We ran RPBE//r2SCAN+rVV10 on the etch step (*Si)(*SiH)2Si• + ClF3(g) → (*Si)(*SiH)2SiF + ClF2(g) (the dangling bond taking F from ClF3) on (110) surface of silicon with every outermost atom terminated by a single hydrogen atom (simulation box with 1.25 nm² in-plane area) (remark: not checked against measurements; a structure isn't fully relaxed; other bonds change too) and found that its energy of reaction for infinitely separated reactants and products is -3.55 eV and its desorption energy E_des of the volatile product is 1.93 eV.

We ran RPBE//r2SCAN+rVV10 on the reaction GaCl2* + H* → GaCl* + HCl(g) (elimination from an adsorbed fragment; the group's Cl leaves with the other site's H) at two bonded surface atoms (In-H and N-GaCl2) on otherwise unpassivated InN(10-10) surface (slab model with a 1.61 nm² lateral cell) (remark: not checked against measurements; the surface rearranged as it relaxed) and found that its reaction energy ΔEr to the isolated products is 0.78 eV.

When scission of surface-bound CHCHCHCHCCHCH into surface-bound CHCHCCHCH and C₂H₂ on Rh(100) is calculated with r2SCAN+rVV10//rev-vdW-DF2 (remark: not checked against measurements), the ΔrE for separately adsorbed species is -0.49 eV.

When the reaction Nb-O + NH3 → Nb-NH2 + H-O of one molecule with one Nb-O bond in vitreous Nb₂O₅ (mean value for 3 representative bonds) is calculated with r2SCAN on r2SCAN+rVV10 geometries (remark: the same calculation in r2SCAN+rVV10 missed its lab check on reaction energies; a learned potential made the glass; the search is unsure in glasses with a metal; at some sites the attacked bond doesn't fully break), the reaction energy relative to the gas-phase molecule and the pristine glass (negative = exothermic) is 0.65 eV.